{"compound": "CaCo2P2", "space_group": "I4/mmm, tetragonal", "system": "neutral phosphorus-on-cobalt antisite defect (P_Co), 25-site supercell, all Δμ = 0 relative to the elemental phases", "method": "PBEsol", "formation energy [eV]": 2.80}
{"compound": "NbMo3S8", "space_group": "Pmm2, orthorhombic", "system": "neutral sulfur-site vacancy (V_S) (site 4 of 4), 24-site supercell, all Δμ = 0 relative to the elemental phases", "method": "r2SCAN+D3(BJ)", "formation energy [eV]": 3.52}
{"compound": "Pt5InP", "space_group": "P4/mmm, tetragonal", "system": "neutral platinum-site vacancy (V_Pt) (12-fold site), 28-site supercell, all Δμ = 0 relative to the elemental phases", "method": "MACE-MPA-0 (machine-learned potential)", "formation energy [eV]": 0.76}
{"compound": "MoSiC2", "space_group": "P6_3mc, hexagonal", "system": "neutral silicon-site vacancy (V_Si), 32-site supercell, all Δμ = 0 relative to the elemental phases", "method": "PET-OMat-S (machine-learned potential)", "formation energy [eV]": 4.08}
{"compound": "Sn2S3Se", "space_group": "P3m1, trigonal", "system": "neutral hydrogen at an interstitial site (H_i), 24-site supercell, all Δμ = 0 relative to the elemental phases", "method": "r2SCAN+D3(BJ)", "remark": "doubtful: it includes the strain energy of another functional's geometry", "formation energy [eV]": 0.77}
{"compound": "MgZnO2", "space_group": "R-3m, rhombohedral", "system": "neutral oxygen-site vacancy (V_O) (next to 6 Mg), 32-site supercell, all Δμ = 0 relative to the elemental phases", "method": "r2SCAN", "formation energy [eV]": 7.30}
{"compound": "SrSi2", "space_group": "P4_132, cubic", "system": "neutral strontium-site vacancy (V_Sr), 24-atom supercell, Sr-rich conditions", "method": "PET-OMAD-S (machine-learned potential)", "formation energy [eV]": 2.53}
{"compound": "Sn2S2SeTe", "space_group": "P3m1", "system": "neutral Sn vacancy (next to 3 S and 3 Se), 24-atom cell, from the pure elements", "method": "r2SCAN+D3(BJ)", "formation energy [eV]": 3.17}
{"compound": "Ca2CuAl7", "space_group": "P4mm, tetragonal", "system": "neutral calcium-site vacancy (V_Ca) (next to 16 Al), 40-site supercell, all Δμ = 0 relative to the elemental phases", "method": "PBE+D4", "remark": "doubtful: it includes the strain energy of another functional's geometry", "formation energy [eV]": 2.73}
{"compound": "Cd3MgSe4", "space_group": "R-3m, rhombohedral", "system": "neutral cadmium-site vacancy (V_Cd) (site 1 of 2), 32-site supercell, all Δμ = 0 relative to the elemental phases", "method": "PBEsol", "formation energy [eV]": 2.30}
{"compound": "Ga2AlAs3", "space_group": "P3m1, trigonal", "system": "neutral arsenic self-interstitial (As_i), 24-site supercell, all Δμ = 0 relative to the elemental phases", "method": "PBEsol", "formation energy [eV]": 3.29}
{"compound": "EuY2Se4", "space_group": "I-42d, tetragonal", "system": "neutral europium-site vacancy (V_Eu), 28-site supercell, all Δμ = 0 relative to the elemental phases", "method": "r2SCAN", "remark": "doubtful: it includes the strain energy of another functional's geometry", "formation energy [eV]": 4.79}
{"compound": "WGeSi", "space_group": "I4mm, tetragonal", "system": "neutral tungsten-site vacancy (V_W), referenced to the elemental phases, 27 atoms per supercell, biaxial ε_∥ = -1% in (001)", "method": "r2SCAN", "remark": "doubtful: it includes the strain energy of another functional's geometry", "formation energy [eV]": 2.42}
{"compound": "GeSi3O8", "space_group": "Cmmm, orthorhombic", "system": "neutral oxygen-site vacancy (V_O) (site 3 of 3), 24-site supercell, all Δμ = 0 relative to the elemental phases", "method": "LDA", "remark": "doubtful: it includes the strain energy of another functional's geometry", "formation energy [eV]": 7.08}
{"compound": "In6AlP2As5", "space_group": "P1", "system": "neutral As vacancy (site 4 of 5), 28-atom cell, from the pure elements", "method": "PBEsol", "formation energy [eV]": 2.32}
{"compound": "double perovskite Ba2ZnMoO6", "system": "neutral molybdenum-site vacancy (V_Mo), 40-site supercell, all Δμ = 0 relative to the elemental phases", "method": "LDA", "remark": "doubtful: it includes the strain energy of another functional's geometry", "formation energy [eV]": 16.46}
{"compound": "HfSn2S5Se", "space_group": "P3m1, trigonal", "system": "neutral sulfur-on-selenium antisite defect (S_Se), 36-site supercell, all Δμ = 0 relative to the elemental phases", "method": "MACE-MPA-0+D3(BJ) (machine-learned potential)", "formation energy [eV]": -0.27}
{"compound": "Bi3Te2Se", "space_group": "P3m1, trigonal", "system": "neutral bismuth-on-selenium antisite defect (Bi_Se) (3-fold site), 36-site supercell, all Δμ = 0 relative to the elemental phases", "method": "PBE+D3(BJ)", "formation energy [eV]": 0.91}
{"compound": "Rb2IrF6", "space_group": "P-3m1, trigonal", "system": "neutral fluorine self-interstitial (F_i), 27-site supercell, all Δμ = 0 relative to the elemental phases", "method": "SevenNet-l3i5 (machine-learned potential)", "formation energy [eV]": -0.97}
{"compound": "TaSnS4", "space_group": "P-3m1, trigonal", "system": "neutral hydrogen at an interstitial site (H_i), 24-site supercell, all Δμ = 0 relative to the elemental phases", "method": "r2SCAN+D3(BJ)", "formation energy [eV]": 0.84}
{"compound": "HCdOCl", "space_group": "P6_3mc, hexagonal", "system": "neutral cadmium self-interstitial (Cd_i), 32-site supercell, all Δμ = 0 relative to the elemental phases", "method": "r2SCAN", "remark": "doubtful: it includes the strain energy of another functional's geometry", "formation energy [eV]": 2.64}
{"compound": "orthorhombic PtSi", "space_group": "Pnma", "system": "neutral Si vacancy, 32-atom cell, Si-rich", "method": "SCAN", "remark": "doubtful: it includes the strain energy of another functional's geometry", "formation energy [eV]": 0.80}
{"compound": "ScAuGe", "space_group": "P6_3mc, hexagonal", "system": "neutral scandium-on-germanium antisite defect (Sc_Ge), 36-site supercell, all Δμ = 0 relative to the elemental phases", "method": "r2SCAN", "formation energy [eV]": 1.84}
{"compound": "TaZrCu", "space_group": "I4mm, tetragonal", "system": "neutral zirconium-site vacancy (V_Zr), 27-site supercell, all Δμ = 0 relative to the elemental phases", "method": "PET-OMat-S (machine-learned potential)", "formation energy [eV]": 1.91}
{"compound": "In7AlN8", "space_group": "Cm, monoclinic", "system": "neutral indium self-interstitial (In_i), 32-site supercell, all Δμ = 0 relative to the elemental phases", "method": "PET-MAD-S 1.6 (machine-learned potential)", "formation energy [eV]": 6.19}
{"compound": "ZrTi3O8", "space_group": "Cm, monoclinic", "system": "neutral oxygen self-interstitial (O_i), 36-site supercell, all Δμ = 0 relative to the elemental phases", "method": "r2SCAN+rVV10", "remark": "doubtful: it includes the strain energy of another functional's geometry", "formation energy [eV]": 0.89}
{"compound": "GaAl2AsSb2", "space_group": "Cm, monoclinic", "system": "neutral gallium-on-arsenic antisite defect (Ga_As), 30-site supercell, all Δμ = 0 relative to the elemental phases", "method": "PBEsol", "remark": "doubtful", "formation energy [eV]": 1.91}
{"compound": "Ge2SSe", "space_group": "Pmn2_1, orthorhombic", "system": "neutral selenium-on-sulfur antisite defect (Se_S), 32-site supercell, all Δμ = 0 relative to the elemental phases", "method": "LDA", "remark": "doubtful: it includes the strain energy of another functional's geometry", "formation energy [eV]": 0.21}
{"compound": "InAlAsSb", "space_group": "R3m, rhombohedral", "system": "neutral arsenic-site vacancy (V_As), 28-site supercell, all Δμ = 0 relative to the elemental phases", "method": "revTPSS", "remark": "doubtful: it includes the strain energy of another functional's geometry", "formation energy [eV]": 1.23}
{"compound": "WMoO6", "space_group": "Pm, monoclinic", "system": "neutral oxygen-site vacancy (V_O) (site 1 of 6), 32-site supercell, all Δμ = 0 relative to the elemental phases", "method": "PBE", "remark": "doubtful: it includes the strain energy of another functional's geometry", "formation energy [eV]": 2.42}
{"compound": "Bi2Sb2S3Te3", "space_group": "Cm, monoclinic", "system": "neutral bismuth-site vacancy (V_Bi) (next to 6 S), 30-site supercell, all Δμ = 0 relative to the elemental phases", "method": "LDA", "remark": "doubtful: it includes the strain energy of another functional's geometry", "formation energy [eV]": 2.69}
{"compound": "high-pressure rhombohedral KO3Cl", "system": "neutral oxygen-site vacancy (V_O), 45-site supercell, all Δμ = 0 relative to the elemental phases", "method": "r2SCAN", "formation energy [eV]": 1.12}